## La2CuZn4Ge3 (P-4m2, #115)
r2SCAN results
free-carrier plasma frequency: 2.97 eV
Fermi velocity vF (rms): 6.21 ×10⁵ m/s
product of electrical resistivity ρ and carrier mean free path λ: 37.7 ×10⁻¹⁶ Ω m²
minimum unscreened plasma frequency: 1.45 eV
largest principal value of ωp: 3.49 eV
best-axis ρλ: 28.3 ×10⁻¹⁶ Ω m²

## ZrTa2P (Cmcm, #63)
r2SCAN results
free-carrier plasma frequency: 3.93 eV
Fermi velocity vF (rms): 5.07 ×10⁵ m/s
product of electrical resistivity ρ and carrier mean free path λ: 17.0 ×10⁻¹⁶ Ω m²
minimum unscreened plasma frequency: 3.72 eV
largest principal value of ωp: 4.13 eV
best-axis ρλ: 16.4 ×10⁻¹⁶ Ω m²

## CaRhIn6 (P4/mmm)
r2SCAN results
free-carrier plasma frequency: 5.14 eV
Fermi velocity vF (rms): 8.96 ×10⁵ m/s
product of electrical resistivity ρ and carrier mean free path λ: 17.3 ×10⁻¹⁶ Ω m²
minimum unscreened plasma frequency: 4.97 eV
largest principal value of ωp: 5.23 eV
best-axis ρλ: 16.4 ×10⁻¹⁶ Ω m²

## Cu6AuZn2 (C2/m, #12)
r2SCAN results
free-carrier plasma frequency: 8.34 eV
Fermi velocity vF (rms): 11.1 ×10⁵ m/s
product of electrical resistivity ρ and carrier mean free path λ: 8.01 ×10⁻¹⁶ Ω m²
minimum unscreened plasma frequency: 8.08 eV
largest principal value of ωp: 8.80 eV
best-axis ρλ: 7.27 ×10⁻¹⁶ Ω m²

## TaNi2Ir (P4/mmm)
r2SCAN results
free-carrier plasma frequency: 2.78 eV
Fermi velocity vF (rms): 4.44 ×10⁵ m/s
product of electrical resistivity ρ and carrier mean free path λ: 32.6 ×10⁻¹⁶ Ω m²
minimum unscreened plasma frequency: 2.75 eV
largest principal value of ωp: 2.79 eV
best-axis ρλ: 31.7 ×10⁻¹⁶ Ω m²

## C14 Laves phase ErTc2
r2SCAN results
free-carrier plasma frequency: 4.06 eV
Fermi velocity vF (rms): 3.05 ×10⁵ m/s
product of electrical resistivity ρ and carrier mean free path λ: 11.0 ×10⁻¹⁶ Ω m²
minimum unscreened plasma frequency: 3.87 eV
largest principal value of ωp: 4.15 eV
best-axis ρλ: 10.8 ×10⁻¹⁶ Ω m²

## A-site-ordered perovskite BiCu3Cr4O12
r2SCAN+U results
free-carrier plasma frequency: 1.50 eV
Fermi velocity vF (rms): 2.09 ×10⁵ m/s
product of electrical resistivity ρ and carrier mean free path λ: 48.1 ×10⁻¹⁶ Ω m²
transport spin polarization Pt: 100 %

## V6FeIr (Amm2, #38)
r2SCAN results
free-carrier plasma frequency: 3.84 eV
Fermi velocity vF (rms): 3.55 ×10⁵ m/s
product of electrical resistivity ρ and carrier mean free path λ: 13.8 ×10⁻¹⁶ Ω m²
minimum unscreened plasma frequency: 3.40 eV
largest principal value of ωp: 4.08 eV
best-axis ρλ: 12.9 ×10⁻¹⁶ Ω m²

## Sc2CoNiGa10 (P4/mmm, #123)
r2SCAN results
free-carrier plasma frequency: 4.78 eV
Fermi velocity vF (rms): 7.45 ×10⁵ m/s
product of electrical resistivity ρ and carrier mean free path λ: 17.2 ×10⁻¹⁶ Ω m²
minimum unscreened plasma frequency: 2.93 eV
largest principal value of ωp: 5.47 eV
best-axis ρλ: 13.4 ×10⁻¹⁶ Ω m²

## Hf3CuN (Cmcm, #63)
r2SCAN results
free-carrier plasma frequency: 3.41 eV
Fermi velocity vF (rms): 3.40 ×10⁵ m/s
product of electrical resistivity ρ and carrier mean free path λ: 16.4 ×10⁻¹⁶ Ω m²
minimum unscreened plasma frequency: 2.75 eV
largest principal value of ωp: 4.42 eV
best-axis ρλ: 10.9 ×10⁻¹⁶ Ω m²

## MnPt4Cu3 (I4/mmm, #139)
r2SCAN results
free-carrier plasma frequency: 4.93 eV
Fermi velocity vF (rms): 5.58 ×10⁵ m/s
product of electrical resistivity ρ and carrier mean free path λ: 12.5 ×10⁻¹⁶ Ω m²
minimum unscreened plasma frequency: 4.44 eV
largest principal value of ωp: 5.16 eV
best-axis ρλ: 11.2 ×10⁻¹⁶ Ω m²

## Cu6TiMoSe8 (P-42m, #111)
r2SCAN results
free-carrier plasma frequency: 0.46 eV
Fermi velocity vF (rms): 1.32 ×10⁵ m/s
product of electrical resistivity ρ and carrier mean free path λ: 339 ×10⁻¹⁶ Ω m²
minimum unscreened plasma frequency: 0.09 eV
largest principal value of ωp: 0.56 eV
best-axis ρλ: 232 ×10⁻¹⁶ Ω m²